DFT results

With PET-MAD, on structures that it relaxed and DFT didn't, we obtain for B2 zirconium cobalt(110) in Pm3̄m, No. 221 (remark: on (110), with the saddle 0.84 eV below the gas) an energy barrier for dissociating gaseous H₂O on the surface from a machine learning force field (MLFF), with structures optimised by the same model of 0.00 eV. With r²SCAN, we obtain for a neutral vacant Bi site (Va(Bi)) in Bi2 Sr1 Te4 in Pnma, No. 62 (Bi-rich) an E_form of 1.96 eV. With r²SCAN, we obtain for Mo1 Ta3 W6 in P4/mmm, No. 123 a crystallographic density D_x of 17.65 g cm⁻³, a formation energy ΔE_cp relative to the most competing phases of 4 meV atom⁻¹, a crystal binding energy relative to isolated atoms of 7.85 eV atom⁻¹ and an electronic DOS g(E_F) of 0.38 per eV per atom. With r²SCAN, we obtain for Ba4FeTaO8 in Cmmm a K_0 of 109 GPa. Calculations on Ca4Al2Si2O11 in C2 with r²SCAN yield a crystallographic density D_x of 3.62 g cm⁻³, a formation energy ΔE_cp relative to the most competing phases of 34 meV atom⁻¹ and a crystal binding energy relative to isolated atoms of 6.24 eV atom⁻¹. With r²SCANh, we obtain for Ag24 P7 Sb1 Se32 in Cm, No. 8 a ΔE_f of -0.20 eV atom⁻¹. With r²SCAN, we obtain for YPt2Si2 in P4/nmm a V/N of 17.1 A^3/atom. With r²SCAN, we obtain for In1 Ni1 Pr1 in P6̄2m, No. 189 a V/N of 21.7 A^3/atom.